Simulation summary

Formula  Symmetry  Case  Method  Remark  Result
Co2P2O7 (cobalt(II) pyrophosphate)  #12  -  r2SCAN+rVV10  -  largest spin moment on one atom 2.716 μB
Nb3Mo13  Pm-3m  -  DFT-HSE06  -  calculated band gap 0.00 eV
In3SeF7  -  freestanding sheet  HISS  doubtful  ionization energy 8.72 eV
LaPdCuSn2  P4/nmm  (100) surface, 9.0 Å film  DFT-r2SCAN  -  surface energy 1.04 J/m2
Ba4Mg5La  #123  neutral vacant Ba site (8-fold site), 40-atom cell  DFT-PBEsol  -  density of states within about 0.4 eV of the Fermi level 1.029 states/eV per atom
Co2Se2BrCl  #2  -  r2SCANh  -  calculated band gap 1.87 eV
SrPtH4  Immm  neutral Pt vacancy, 36-atom cell, from the pure elements  DFT-r2SCAN  -  formation energy 3.48 eV
MgCu2P2O8  #1  -  DFT-PBEsol  -  largest spin moment on one atom 0.599 μB
Cu3Sn  #194  Na substituting for Sn, 1 in 6  DFT-HSE06  -  density of states within about 0.4 eV of the Fermi level 0.210 states/eV per atom
Mg4ZnGa(110) surface  #123  6.9 Å film  DFT-PBEsol  -  surface energy 0.78 J/m2
Cu8GaAl2  P-1  -  PET-MAD-S 1.6 (machine-learned potential)  without LO-TO splitting  highest zone-center phonon frequency 327 cm-1
PtNb2S4Se2  #12  -  r2SCAN+D3(BJ)  -  density of states within about 0.4 eV of the Fermi level 0.155 states/eV per atom; shear modulus (Hill average) 26.56 GPa; Young's modulus (Hill average) 66.89 GPa; Poisson's ratio (Hill average) 0.259
ordered FeSi0.875Ge0.125  #146  -  PBEsol+DMFT  -  calculated band gap 0.00 eV
Fe7Co2(10-10) surface  #164  3.4 Å film  DFT-HSE06  -  calculated band gap 0.00 eV
SrBPO5 (strontium borophosphate)  #144  Sb substituting for P, 1 in 9  DFT-HSE06  doubtful: the cell isn't fully relaxed  calculated widest gap near the Fermi level 5.363 eV; calculated gap between filled and empty levels 5.363 eV
TaVO5  P4/nmm  Ge substituting for V, 1 in 4  DFT-r2SCAN  -  substitution energy 4.87 eV
Rh5CoAl4  #123  -  PET-OMat-S (machine-learned potential)  -  formation energy -0.84 eV/atom
Ti2PdN  R-3m  neutral Pd vacancy, 28-atom cell, from the pure elements  SevenNet-0 (machine-learned potential)  -  formation energy 1.81 eV
CuNi5Te8  #119  neutral interstitial N atom, 28-atom cell, from the pure elements  rMS-RPBEl  doubtful: it includes the strain energy of another functional's geometry  formation energy 3.00 eV
TaSi2 (tantalum disilicide)  #153  K substituting for Ta, 1 in 9  DFT-r2SCAN  -  substitution energy 6.96 eV
LiSr4B3N6  Im-3m  neutral Sr vacancy, 28-atom cell, from the pure elements  MACE-MPA-0 (machine-learned potential)  -  formation energy 3.66 eV
Rb2TcCl2Br4(101) surface  #139  17.5 Å film  optB86b-vdW  -  work function 5.28 eV
K2HgCl4(001) surface  #12  6.9 Å film  HSEsol  -  electron affinity 2.51 eV
Sc6MgZnO2  #225  -  DFT-HSE06  -  volume 17.2 Å³/atom